DFT results

Q: What does harmonic transition-state theory on rev-vdW-DF2 give for the O-transfer step from adsorbed RuOF2 to the Ru(0001) surface, RuOF2* → RuF2* + O* (remark: this method missed its lab check on barriers; further bonds break past the saddle)?
A: The lg(k_fwd/s⁻¹) at 200 °C is 9.5, the lg(k_fwd/s⁻¹) at 300 °C is 10.2, the lg(k_fwd/s⁻¹) at 400 °C is 10.6, the log10 of the backward rate constant in site⁻¹ s⁻¹ at 300 °C and unit coverages is 4.9 and the log₁₀ of the surface reaction probability per collision from the gas phase at 300 °C is 0.0.

Task: estimate the LAK on r2SCAN geometries result for an In atom (bonded to 5 O; 3.35 Å from the defect) (the lower in coupling of 2 such) at an O vacancy holding one H (charge +1; as H on metal; the missing O was bonded to 1 In and 3 Zn; nearest metals Zn at 1.9 Å, Zn at 2.3 Å, In at 2.6 Å, Zn at 2.9 Å and Ga at 3.2 Å) in amorphous phase of InGaZnO4 (270 K/ps quench) (remark: such values missed their lab check, which had only other elements; a learned potential made the glass; includes a lasting rearrangement of the glass).
Answer: C_Q (e²qQ/h) of ¹¹⁵In -154 MHz

Task: estimate the transition-state theory on ωB97M-V//r2SCAN+rVV10 result for the reaction O-H* + HfCp2Cl2 → O-Hf(C5H5)2Cl* + HCl (HfCp2Cl2 = dichlorobis(cyclopentadienyl)hafnium) on amorphous HfO2 with 6.7 OH/nm² (A = 1.19 nm², P = 10 Pa) (remark: not checked against measurements; one patch of a glass that a learned potential made).
Answer: Arrhenius activation energy of the gaseous product's desorption step, 250 °C 0.37 eV and log10(k_des/s⁻¹) of the gaseous product at 250 °C 11.6

Q: What does r2SCAN+rVV10 give for the band of the O-H stretch of weakly hydrogen-bonded OH bonded to Si (one mode per cell) at the reacting site before the step O-H* + Si(nPr)Cl3 → O-Si(nPr)Cl2* + HCl on hydroxylated α-cristobalite SiO2(101) (single silanols, 4.9 OH/nm²) (cell covering 1.6 square nanometres) (remark: not checked against measurements)?
A: The infrared intensity I_⊥ (per cell, field perpendicular to the surface plane) is 18 km/mol.

Task: estimate the HSE06 on r2SCAN geometries result for the recoil ejection of Si(OH) from the surface of Si(111), with one OH on each top Si atom (recoil group: whole Si(OH), direction: outward normal, Si-Si bonds to surface: 3, depth of group's Si below highest atom: 2.15 Å, cell: 1.15 nm², temperature: 0 K) (remark: the same calculation in r2SCAN missed its lab check on differences between elements' cohesive energies).
Answer: rigid separation energy of neutral Si(OH) from the surface (no atoms relaxed) 6.24 eV

Q: What does ωB97M-V//ωB97X-D3(BJ) give for the gas-phase dissociative ionization e⁻ + InMe(NCO) → InMe⁺ + NCO + 2 e⁻ (remark: not checked against measurements)?
A: The 0 K thermochemical limit for the reaction is 9.98 eV.

Task: estimate the ωB97X-D3(BJ) result for the gas-phase reaction MoF6 + Si(NH2)4 → Mo(NH2)F5 + SiF(NH2)3 (second reactant: a molecular model of an amino group; surface modeled: silicon nitride).
Answer: reaction entropy change ΔS at 298 K and a pressure of 1 bar 37.2 J/(mol K) and ZPE contribution to the enthalpy of reaction 0.4 kJ/mol